Simulation summary

MgSc2CSn in P4/mmm; BEEF-vdW; elastic tensor component C33: 166.4 GPa; elastic tensor component C44: 75.14 GPa; ν_VRH: 0.171; polycrystalline longitudinal sound velocity: 6.561 km s⁻¹; polycrystalline transverse sound velocity: 4.134 km s⁻¹; θ_D from elastic constants: 513.9 K
Sr2IrGe (strontium iridium germanide) in R3m; HSE06; elastic tensor component C33: 28.36 GPa; elastic tensor component C44: 2.29 GPa; ν_VRH: 0.332
YSc2InC (yttrium scandium indium carbide) in P4/mmm; PBEsol; elastic tensor component C33: 217.5 GPa; elastic tensor component C44: 68.77 GPa; ν_VRH: 0.183; polycrystalline longitudinal sound velocity: 6.280 km s⁻¹; polycrystalline transverse sound velocity: 3.913 km s⁻¹; θ_D from elastic constants: 473.8 K
intermetallic Ta4RhAl in I422; PBEsol; elastic tensor component C33: 297.7 GPa; elastic tensor component C44: 37.16 GPa; ν_VRH: 0.395; polycrystalline longitudinal sound velocity: 4.419 km s⁻¹; polycrystalline transverse sound velocity: 1.839 km s⁻¹; θ_D from elastic constants: 242.1 K